isolated Ba⁰–Au⁰ atom pair, lowest electronic state found, head-on collision, vs. center-of-mass energy by scalar-relativistic CCSD(T) (remark: not checked against measurements) -> distance of closest approach r0 at E = 1 eV 2.116 Å, distance of closest approach r0 at E = 3 eV 2.009 Å, distance of closest approach r0 at E = 10 eV 1.804 Å, distance of closest approach r0 at E = 30 eV 1.563 Å, distance of closest approach r0 at E = 100 eV 1.284 Å, distance of closest approach r0 at E = 300 eV 1.038 Å
isolated O⁰–Hf⁰ atom pair, lowest electronic state found, head-on collision, vs. center-of-mass energy by scalar-relativistic CCSD(T) (remark: not checked against measurements) -> distance of closest approach r0 at E = 300 eV 0.671 Å, distance of closest approach r0 at E = 1000 eV 0.473 Å, distance of closest approach r0 at E = 3000 eV 0.3219 Å
isolated Rh⁰–Ta⁰ atom pair, lowest electronic state found, head-on collision, vs. center-of-mass energy by scalar-relativistic MP2 (remark: not checked against measurements; lacks spin-orbit coupling, which matters here; far from CCSD(T), as second order isn't enough) -> distance of closest approach r0 at E = 1 eV 1.612 Å, distance of closest approach r0 at E = 3 eV 1.577 Å, distance of closest approach r0 at E = 10 eV 1.492 Å, distance of closest approach r0 at E = 30 eV 1.353 Å
isolated neutral V–V diatomic system, lowest electronic state found, head-on collision, vs. center-of-mass energy by scalar-relativistic MP2 (remark: not checked against measurements; far from CCSD(T), as second order isn't enough) -> distance of closest approach r0 at E = 1 eV 1.271 Å, distance of closest approach r0 at E = 3 eV 1.244 Å, distance of closest approach r0 at E = 10 eV 1.174 Å, distance of closest approach r0 at E = 30 eV 1.061 Å
an isolated pair of neutral As and Pt atoms, lowest electronic state found, head-on collision, by centre-of-mass energy by scalar-relativistic CCSD(T) (remark: not checked against measurements; lacks spin-orbit coupling, which matters here) -> distance of closest approach r0 at E = 1 eV 1.747 Å, distance of closest approach r0 at E = 3 eV 1.690 Å, distance of closest approach r0 at E = 10 eV 1.564 Å, distance of closest approach r0 at E = 30 eV 1.387 Å, distance of closest approach r0 at E = 100 eV 1.151 Å
an isolated pair of neutral Au and Hg atoms, lowest electronic state found, head-on collision, by centre-of-mass energy by scalar-relativistic PBE0 (remark: not checked against measurements) -> distance of closest approach r0 at E = 1000 eV 0.798 Å, distance of closest approach r0 at E = 3000 eV 0.599 Å
isolated P⁰–Ru⁰ atom pair, lowest electronic state found, head-on collision, vs. center-of-mass energy by scalar-relativistic MP2 (remark: not checked against measurements) -> distance of closest approach r0 at E = 1 eV 1.571 Å, distance of closest approach r0 at E = 3 eV 1.519 Å, distance of closest approach r0 at E = 10 eV 1.400 Å, distance of closest approach r0 at E = 30 eV 1.228 Å, distance of closest approach r0 at E = 100 eV 0.999 Å, distance of closest approach r0 at E = 300 eV 0.775 Å
isolated I⁰–Au⁰ atom pair, lowest electronic state found, head-on collision, vs. center-of-mass energy by scalar-relativistic PBE0 (remark: not checked against measurements) -> distance of closest approach r0 at E = 1000 eV 0.774 Å, distance of closest approach r0 at E = 3000 eV 0.569 Å
isolated Na⁰–Y⁰ atom pair, lowest electronic state found, head-on collision, vs. center-of-mass energy by scalar-relativistic LDA (remark: not checked against measurements) -> distance of closest approach r0 at E = 1 eV 2.188 Å, distance of closest approach r0 at E = 3 eV 1.900 Å, distance of closest approach r0 at E = 10 eV 1.569 Å, distance of closest approach r0 at E = 30 eV 1.270 Å, distance of closest approach r0 at E = 100 eV 0.943 Å, distance of closest approach r0 at E = 300 eV 0.697 Å
isolated F⁰–Cd⁰ atom pair, lowest electronic state found, head-on collision, vs. center-of-mass energy by scalar-relativistic LDA (remark: not checked against measurements) -> distance of closest approach r0 at E = 1 eV 1.510 Å, distance of closest approach r0 at E = 3 eV 1.451 Å, distance of closest approach r0 at E = 10 eV 1.324 Å, distance of closest approach r0 at E = 30 eV 1.148 Å, distance of closest approach r0 at E = 100 eV 0.907 Å, distance of closest approach r0 at E = 300 eV 0.684 Å
isolated Cu⁰–Pb⁰ atom pair, lowest electronic state found, head-on collision, vs. center-of-mass energy by scalar-relativistic r2SCAN (remark: not checked against measurements; lacks spin-orbit coupling, which matters here) -> distance of closest approach r0 at E = 1 eV 1.897 Å, distance of closest approach r0 at E = 3 eV 1.804 Å, distance of closest approach r0 at E = 10 eV 1.625 Å, distance of closest approach r0 at E = 30 eV 1.404 Å, distance of closest approach r0 at E = 100 eV 1.147 Å, distance of closest approach r0 at E = 300 eV 0.910 Å
isolated C⁰–Re⁰ atom pair, lowest electronic state found, head-on collision, vs. center-of-mass energy by scalar-relativistic LDA (remark: not checked against measurements) -> distance of closest approach r0 at E = 300 eV 0.638 Å, distance of closest approach r0 at E = 1000 eV 0.4398 Å, distance of closest approach r0 at E = 3000 eV 0.293 Å